Calculated properties

| formula | system | theory | remark | minimum O–Si bond length [Å] | longest O–Si bond [Å] | O–Al bond length to the adsorbate [Å] |
|---|---|---|---|---|---|---|
| amorphous SiO₂ with 4.1 OH groups/nm² | surface O atom (bonded to 2 Si, and to Al of the adsorbate; 0.7 Å below the adsorbate-free surface's top heavy atom) beside reacted AlMe3 (split into C2H6Al (on O) and CH3 (on Si)), coverage 0.69 per nm² | r2SCAN+rVV10 | one small patch, and a learned potential made the glass; the surface is metastable, as it has a lower form; other products may be lower | 1.68 | 1.71 | 2.04 |